* Mo2PH (P6_3/mmc): r²SCAN ρ 8.10 g/cc, formation energy ΔE_cp relative to the most competing phases -31 meV per atom, cohesive energy 4.63 eV per atom, N(E_F) 0.29 per eV per atom